ferroelectric LiNbO3 (space group R3c), initial space group Cc
functional: DFT-PBEsol
energy relative to the R-3 structure: -25.72 meV/atom